First-principles data

| Formula | Space group | Case | Functional | ΔE vs. competing-phase mixture (PBEsol) [meV/atom] |
|---|---|---|---|---|
| Y₂CaK₂Se₅ | R3m, #160 | compare: mixture | PBEsol against the same mixture | 41 |
| TaNCl | Pmmn, #59 | compare: mixture | PBEsol against the same mixture | 38 |
| Hg₃Tl₂Se₄ | C2/c, #15 | compare: mixture | PBEsol against the same mixture | -17 |
| IrThGe | Pnma, #62 | compare: mixture | PBEsol against the same mixture | -25 |
| WB₃P₅ | P6₃mc, #186 | compare: mixture | PBEsol against the same mixture | 40 |
| KOH·2H₂O | P4mm, #99 | compare: mixture | PBEsol against the same mixture | 8 |
| La₂CBr₂ | P3̄m1, #164 | compare: mixture | PBEsol against the same mixture | 180 |
| SnRhCo₂ | F4̄3m, #216 | compare: mixture | PBEsol against the same mixture | 185 |
| Au₃La₃Sb₄ | I4̄3d, #220 | compare: mixture | PBEsol against the same mixture | -68 |
| Ni3SiSe | P21/m | compare: mixture | PBEsol against the same mixture | 51 |
| PdRb₂C₂ | P3̄m1, #164 | compare: mixture | PBEsol against the same mixture | 106 |
| Be₃MgSiC₃ | P2₁/m, #11 | compare: mixture | PBEsol against the same mixture | 59 |
| Cu3MoO6 | P1 | compare: mixture | PBEsol against the same mixture | 95 |
| RuSr₂N₂ | I4/mmm, #139 | compare: mixture | PBEsol against the same mixture | 70 |
| Hf₃GeO₈ | Pca2₁, #29 | compare: mixture | PBEsol against the same mixture | 37 |
| cubic magnesium peroxide | - | compare: mixture | PBEsol against the same mixture | 93 |